First-principles data

Within PBE+rVV10L, a neutral S vacancy (site 2 of 3) in TiSnS3Se in P3m1 (under +1.6% of biaxial strain in the (0001) plane, 24-atom cell, from the pure elements) (remark: doubtful: it includes the strain energy of another functional's geometry) is found to have an energy of formation of 2.52 eV. Within WC, a (110) film of BaTe (about 10 Å thick, with Pb for the outermost Ba) is found to have a conduction band minimum below the vacuum level of 4.51 eV. Within PBEsol, ordered Na0.75Li0.25S in P-6m2 (remark: doubtful) is found to have a static dielectric constant of 8.9. Within SevenNet-l3i5 (machine-learned potential), ordered CsAuI1.5Br1.5 in Fmm2 is found to have an E_f of -0.92 eV/atom.